DFT results

scalar-relativistic r²SCAN predicts that a neutral Co atom interacting with a neutral Tc atom in vacuum (lowest electronic state found, spin-unrestricted) (remark: spin-contaminated, so the true ground state's may differ) has a net unpaired electron count at an internuclear distance of 1.2 Å of 0.00, a net unpaired electron count at an internuclear distance of 1.3 Å of 0.00 and a net unpaired electron count at an internuclear distance of 1.4 Å of 0.00.
BEEF-vdW on rev-vdW-DF2 geometries gives an ordered monolayer of the phosphonic acid C11H25O3P (R-PO(OH)2 → RPO3H* + ½ H2, R = undecyl) on bare Ru(0001) (3.17 molecules per nm², 1 per cell) (remark: this kind of calculation missed its lab check; such changes were mostly too negative) a work function shift relative to the uncoated surface of -2.07 eV.
HISS gives an Ga3≡N• dangling bond near the Al$_2$O$_3$/GaN(0001) interface (1.1 Å into the GaN from interface 2, the N face, (000-1), of GaN against Al2O3, total charge +1, reaction: among the atoms of N-H + H on an anion, a step that breaks N-H and O-H and forms N-H, Al-O and O-H) (remark: one path at one site in one model; the reactants have a lower arrangement; not checked against measurements) an E$_{IS}$ relative to isolated DB⁰ + H$_2$(g) + h⁺ at the GaN VBM of -4.40 eV.
DFT-r2SCAN gives an O atom (bonded to 2 In, 1 Ga and 1 Zn; 3.86 Å from the defect) at an O vacancy (charge +2; the missing O was bonded to 1 In and 3 Zn; nearest metals Zn at 2.0 Å, Zn at 2.1 Å, In at 2.3 Å, Zn at 2.6 Å and In at 3.2 Å) in InGaZnO$_4$ with an amorphous structure (remark: such values missed their lab check; a learned potential made the glass) an electric quadrupole coupling constant C_Q of the O-17 nucleus of 1.49 MHz and an asymmetry parameter of the nuclear quadrupole interaction of 0.52.
transition-state theory on rev-vdW-DF2//r²SCAN+rVV10 predicts that the reaction H* + H* → H2(g) (recombinative desorption) at an adatom and the nearest rest atom (N-H and Al-H) on H-covered AlN(0001)-2×2 with N adatoms (1.00 nm² cell) (remark: r2SCAN+rVV10 missed its lab check on barriers) has a log_10 of the elementary rate constant k in s⁻¹ for passage over the barrier at T = 1100 °C of 3.4, a log_10 of the elementary rate constant k in s⁻¹ for passage over the barrier at T = 1350 °C of 5.0 and a log_10 of the elementary rate constant k in s⁻¹ for passage over the barrier at T = 1600 °C of 6.1.
harmonic transition-state theory on RPBE//rev-vdW-DF2 gives SiH$_2$OH* dissociation to SiHOH* + H* at the (110) surface of molybdenum a log10 of the forward rate constant in s⁻¹ at 200 °C of 12.8, a log10 of the forward rate constant in s⁻¹ at 300 °C of 12.9, a log10 of the forward rate constant in s⁻¹ at 400 °C of 13.0 and a log10 of the site-normalized backward rate constant in s⁻¹ at unit coverages, 300 °C of 8.7.
DFT-HSE06 predicts that an N vacancy near the interface of SiO$_2$ on Si$_3$N$_4$ (4.6 Å into the amorphous Si3N4 from interface 1, at a site bonded to 3 Si, Fermi level at the VBM of amorphous Si3N4, against N2 molecules) (remark: one site in one model; not converged with the cell's size; not checked against measurements) has a defect formation energy in charge state +2 of 0.57 eV, a defect formation energy in charge state +1 of 0.84 eV and a defect formation energy in charge state -3 of 14.80 eV.
rev-vdW-DF2//r²SCAN+rVV10 gives the reaction Si(nPr)Cl3 → SiC3H7Cl* + Cl* + Cl* (in which further bonds part too; Si(nPr)Cl3 = trichloro(propyl)silane) on bare (110) face of tungsten (1.13 nm² cell) (remark: r2SCAN+rVV10 missed its lab check on barriers; a lower path may exist) an activation barrier relative to the adsorbed state of 0.35 eV and a TS energy relative to separated reactants of -0.47 eV.